First-principles data

DFT-r2SCAN gives CdAgPt2In2 (space group P-4m2, #115) (remark: doubtful: the k-mesh, or the interpolation on it, may be too coarse) a lattice constant a of 4.459 Å and a c lattice constant of 6.437 Å.